First-principles data

| compound | symmetry | case | method | remark | result |
|---|---|---|---|---|---|
| Co-Pd-Ni compound Co2PdNi | P-6m2 | (11-20) slab, 3.8 Å film | DFT (r2SCAN) | - | workfunction 4.44 eV |
| VWCr2 | Fm-3m | (110) surface, 4.2 Å film | DFT (r2SCAN) | - | average nearest-neighbor distance 2.363 angstrom; height difference between the highest and lowest nuclei in the film 2.015 angstrom; minimum atomic pair distance r_min 2.341 angstrom |
| Sr-Mg-La compound SrMg4La | F-43m | neutral point defect O_i, 24-atom cell | v2-sregTM | - | density of states within about 0.4 eV of the Fermi energy 0.790 states/eV per atom |
| Au-Cu-In-Sn compound Au4CuInSn6 | R3 | neutral point defect Va_Au (site 4 of 4), 24-atom cell | MS1 | - | density of states within about 0.4 eV of the Fermi energy 0.395 states/eV per atom |
| A15 V3Pt | Pm-3n | Pb substituting for V, 1 in 24 | DFT (r2SCAN) | - | density of states within about 0.4 eV of the Fermi energy 1.054 states/eV per atom |
| La-Sc-Ni-Ga compound LaScNi2Ga2 | P-3m1 | - | DFT (PBEsol) | - | calculated electronic band gap 0.00 eV |
| ZrTa4C3 (zirconium tantalum carbide) | P6_3/mmc | - | hybrid DFT (HSE06) | doubtful: it includes the strain energy of another functional's geometry | ΔHf -0.63 eV per atom |
| Al2PAs(1 0 0) surface | Pca2_1 | 6.8 Å film | DFT (r2SCAN) | - | electron affinity (EA) 3.83 eV |